Compound & Space group & Theory & Result \\
\hline
YCuSb2 & P4/nmm & r2SCAN & mean on-site interatomic force constant (IFC) for Y 84 N/m; mean on-site interatomic force constant (IFC) for Cu 52 N/m; mean on-site interatomic force constant (IFC) for Sb 109 N/m \\
Ba$_{2}$MnZrO$_{6}$ & Fm$\bar{3}$m, No. 225 & r2SCAN+U & mean on-site interatomic force constant (IFC) for Ba 132 N/m; mean on-site interatomic force constant (IFC) for Mn 377 N/m; mean on-site interatomic force constant (IFC) for Zr 320 N/m; mean on-site interatomic force constant (IFC) for O 166 N/m \\
KScHBP2O9 & P-1 & r2SCAN & mean on-site interatomic force constant (IFC) for K 34 N/m; mean on-site interatomic force constant (IFC) for Sc 277 N/m; mean on-site interatomic force constant (IFC) for H 283 N/m; mean on-site interatomic force constant (IFC) for B 511 N/m; mean on-site interatomic force constant (IFC) for P 1040 N/m; mean on-site interatomic force constant (IFC) for O 394 N/m \\
Rb3MgH5 & I4/mcm & r2SCAN & mean on-site interatomic force constant (IFC) for Rb 26 N/m; mean on-site interatomic force constant (IFC) for Mg 137 N/m; mean on-site interatomic force constant (IFC) for H 38 N/m \\
CaGeO3 wollastonite & P-1 & r2SCAN & mean on-site interatomic force constant (IFC) for Ca 131 N/m; mean on-site interatomic force constant (IFC) for Ge 603 N/m; mean on-site interatomic force constant (IFC) for O 254 N/m \\
Ag$_{3}$(AsF$_{6}$)F$_{6}$ & P$\bar{1}$, No. 2 & r2SCAN & mean on-site interatomic force constant (IFC) for Ag 283 N/m; mean on-site interatomic force constant (IFC) for As 789 N/m; mean on-site interatomic force constant (IFC) for F 143 N/m \\
BaFeF5 & P21/c & r2SCAN+U & mean on-site interatomic force constant (IFC) for Ba 98 N/m; mean on-site interatomic force constant (IFC) for Fe 345 N/m; mean on-site interatomic force constant (IFC) for F 105 N/m \\
Sb4Te3 & R-3m & r2SCAN+rVV10 & mean on-site interatomic force constant (IFC) for Sb 78 N/m; mean on-site interatomic force constant (IFC) for Te 65 N/m \\
CrSiSe$_{3}$ & R$\bar{3}$, No. 148 & r2SCAN+rVV10 & mean on-site interatomic force constant (IFC) for Cr 152 N/m; mean on-site interatomic force constant (IFC) for Si 272 N/m; mean on-site interatomic force constant (IFC) for Se 140 N/m \\
K2Pb3(CO3)3F2 & P63/mmc & r2SCAN+rVV10 & mean on-site interatomic force constant (IFC) for K 44 N/m; mean on-site interatomic force constant (IFC) for Pb 104 N/m; mean on-site interatomic force constant (IFC) for C 864 N/m; mean on-site interatomic force constant (IFC) for O 365 N/m; mean on-site interatomic force constant (IFC) for F 53 N/m \\
MgNi2O4 & I41/amd & r2SCAN+U & mean on-site interatomic force constant (IFC) for Mg 196 N/m; mean on-site interatomic force constant (IFC) for Ni 404 N/m; mean on-site interatomic force constant (IFC) for O 224 N/m \\
Ta$_{2}$AlC MAX phase & P6$_{3}$/mmc, No. 194 & r2SCAN & mean on-site interatomic force constant (IFC) for Ta 306 N/m; mean on-site interatomic force constant (IFC) for Al 119 N/m; mean on-site interatomic force constant (IFC) for C 300 N/m \\
Mg$_{6}$GeO$_{8}$ & Fm$\bar{3}$m, No. 225 & r2SCAN & mean on-site interatomic force constant (IFC) for Mg 187 N/m; mean on-site interatomic force constant (IFC) for Ge 483 N/m; mean on-site interatomic force constant (IFC) for O 222 N/m \\
Ba$_{2}$YAg$_{5}$Se$_{6}$ & C2/m, No. 12 & r2SCAN+rVV10 & mean on-site interatomic force constant (IFC) for Ag 57 N/m; mean on-site interatomic force constant (IFC) for Ba 64 N/m; mean on-site interatomic force constant (IFC) for Y 92 N/m; mean on-site interatomic force constant (IFC) for Se 92 N/m \\
CuCo(PO$_{4}$)$_{2}$ & P2$_{1}$/m, No. 11 & r2SCAN+U & mean on-site interatomic force constant (IFC) for Cu 388 N/m; mean on-site interatomic force constant (IFC) for Co 251 N/m; mean on-site interatomic force constant (IFC) for P 905 N/m; mean on-site interatomic force constant (IFC) for O 344 N/m \\
Co(SO$_{4}$)$_{2}$ & C2/m, No. 12 & r2SCAN+U+rVV10 & mean on-site interatomic force constant (IFC) for Co 519 N/m; mean on-site interatomic force constant (IFC) for S 1057 N/m; mean on-site interatomic force constant (IFC) for O 354 N/m \\